We ran transition-state theory on optB88-vdW//r2SCAN+rVV10 on the reaction Mo(PhEt)2 → Mo(PhEt)* + PhEt (Mo(PhEt)2 = bis(ethylbenzene)molybdenum) on amorphous Al2O3 with 7.2 F per nm² (2.22 nm² cell, gas at 10 Pa) (remark: not checked against measurements; a structure isn't fully relaxed; one patch of a glass that a learned potential made; the slab has a lower form) and found that its −k_B d ln k_des/d(1/T) of the gaseous product at 250 °C is 0.64 eV and its log10 of the first-order rate constant for desorption of the gaseous product in s⁻¹ at 250 °C is 11.1.